r2SCAN molecular dynamics gives the recoil ejection of SiCl from the surface of clean Si(100)-p(2×2) buckled-dimer surface after addition of 1.7 HCl per nm² (kick along the outward normal to the group SiCl as a whole, which has 3 Si-Si bonds to the surface and whose Si lies 1.94 Å below the highest atom, 1.18 nm² cell at 0 K, one trajectory after a recoil of 9.443 eV) a force pulling the SiCl fragment back toward the surface at 124 fs of 0.65 eV/Å and a force pulling the SiCl fragment back toward the surface at 168 fs of 0.27 eV/Å.